Simulation summary

formula  system  functional  remark  result
Σ33 symmetric tilt boundary with boundary plane (714) and tilt axis [11-2] in CsCl-structured RuAl  -  r2SCAN  -  largest interstitial void radius, measured to the nearest nucleus 2.15 angstrom
asymmetric 46.8° grain boundary (1 -12 8)/(14 -3 2) (Σ19) in CsCl-type NiAl  -  r2SCAN  -  largest interstitial void radius (void center to nearest nucleus) 2.04 angstrom
(21-33) twin boundary in Mg-type Zr  -  r2SCAN  r2SCAN puts another bulk phase lower; may depend on the cell's size  largest interstitial void radius, measured to the nearest nucleus 2.40 angstrom
Σ3 (112)[1-10] symmetric tilt grain boundary in CsCl-type RhAl  -  r2SCAN  -  largest interstitial void radius, measured to the nearest nucleus 1.90 angstrom
C11b WSi2 grain boundary (asymmetric, 60°, planes (-9 3 4)/(-5 -1 20))  -  r2SCAN  -  largest interstitial void radius (void center to nearest nucleus) 2.18 angstrom
(001) twin interface in beta-Ga2O3  -  r2SCAN  -  largest interstitial void radius, measured to the nearest nucleus 2.98 angstrom
asymmetric 61.9° grain boundary (1 -5 5)/(-7 -1 1) (Σ17) in L12 Ni3Si  -  r2SCAN  its electronic or magnetic state is unsure  largest interstitial void radius (void center to nearest nucleus) 1.98 angstrom
asymmetric 85° boundary between (1 -1 0 1)- and (-5 6 -1 -7)-terminated grains of hcp Ru  -  r2SCAN  -  largest interstitial void radius (void center to nearest nucleus) 2.07 angstrom
symmetric Σ9 [1-10] tilt grain boundary with (114) boundary plane in fcc Au  -  r2SCAN  a lower structure may exist; may depend on the cell's size  largest interstitial void radius, measured to the nearest nucleus 2.20 angstrom
(0001) twin grain boundary in WC-structure TaN  -  r2SCAN  -  largest interstitial void radius, measured to the nearest nucleus 1.84 angstrom
the (102) twin boundary in monoclinic HfO2  -  r2SCAN  -  largest interstitial void radius, measured to the nearest nucleus 2.11 angstrom
Σ19 (331)[1-10] symmetric tilt grain boundary in rock-salt ZrN  -  r2SCAN  -  largest interstitial void radius, measured to the nearest nucleus 2.19 angstrom
the Σ3 (771)/(113)[1-10] asymmetric tilt grain boundary in fcc Rh  -  r2SCAN  -  largest interstitial void radius, measured to the nearest nucleus 2.04 angstrom
asymmetric 52.2° grain boundary (5 -11 3)/(-5 -9 7) (Σ31) in fcc Cu  -  r2SCAN  -  largest interstitial void radius (void center to nearest nucleus) 1.94 angstrom
Σ7 (111) twist grain boundary in fluorite CoSi2  -  r2SCAN  may include another fault beside the boundary; a lower structure may exist  largest interstitial void radius, measured to the nearest nucleus 2.29 angstrom
the Σ53 (6-41)[11-2] symmetric tilt grain boundary in rock-salt TiN  -  r2SCAN  -  largest interstitial void radius, measured to the nearest nucleus 2.12 angstrom
(331) twin boundary in C54 TiSi2  axes labelled shortest to longest as a, b, c  r2SCAN  -  largest interstitial void radius, measured to the nearest nucleus 1.87 angstrom
the Σ83 (119)[1-10] symmetric tilt grain boundary in fcc Al  -  r2SCAN  -  largest interstitial void radius, measured to the nearest nucleus 2.03 angstrom
the Σ51 (117)[1-10] symmetric tilt grain boundary in bcc Mo  -  r2SCAN  -  largest interstitial void radius, measured to the nearest nucleus 2.24 angstrom
the (21-34) twin boundary in hcp Os  -  r2SCAN  -  largest interstitial void radius, measured to the nearest nucleus 2.17 angstrom
asymmetric 52.2° grain boundary (5 -11 3)/(-5 -9 7) (Σ31) in bcc W  -  r2SCAN  -  largest interstitial void radius (void center to nearest nucleus) 2.26 angstrom
Σ5 (430)/(100)[001] asymmetric tilt grain boundary in CsCl-type IrAl  -  r2SCAN  -  largest interstitial void radius, measured to the nearest nucleus 2.19 angstrom
asymmetric 42° grain boundary (1 0 0)/(3 2 0) in δ-Ni2Si  -  r2SCAN  may depend on the cell's size  largest interstitial void radius (void center to nearest nucleus) 1.98 angstrom
asymmetric 61.9° grain boundary (1 -5 5)/(-7 -1 1) (Σ17) in CsCl-type ScAl  -  r2SCAN  a lower structure may exist; may depend on the cell's size  largest interstitial void radius (void center to nearest nucleus) 2.51 angstrom
Σ5 (210)[001] symmetric tilt grain boundary in rutile TiO2  -  r2SCAN  may depend on the cell's size; a lower structure may exist  largest interstitial void radius, measured to the nearest nucleus 2.06 angstrom
the Σ3 (771)/(113)[1-10] asymmetric tilt grain boundary in rock-salt MgO  -  r2SCAN  -  largest interstitial void radius, measured to the nearest nucleus 2.01 angstrom
(10-11)[1-210] symmetric tilt grain boundary in hcp Ti  -  r2SCAN  r2SCAN puts another bulk phase lower  largest interstitial void radius, measured to the nearest nucleus 2.05 angstrom
the Σ13 (510)[001] symmetric tilt grain boundary in fcc Ag  -  r2SCAN  -  largest interstitial void radius, measured to the nearest nucleus 2.30 angstrom
(110) twin boundary in B20 CoSi  -  r2SCAN  r2SCAN probably overstates its magnetism; a lower structure may exist  largest interstitial void radius, measured to the nearest nucleus 2.07 angstrom
the superlattice extrinsic stacking fault on (1 1 1) with displacement vector 1/3[-1 -1 2] on each of two planes in L12 Al3Sc  -  r2SCAN  -  largest interstitial void radius (void center to nearest nucleus) 2.04 angstrom
(301) twin grain boundary in MnP-structure NiSi  -  r2SCAN  -  largest interstitial void radius, measured to the nearest nucleus 2.23 angstrom
Σ9 (221)[1-10] symmetric tilt grain boundary in bcc Fe  -  r2SCAN  r2SCAN probably overstates its magnetism  largest interstitial void radius, measured to the nearest nucleus 1.86 angstrom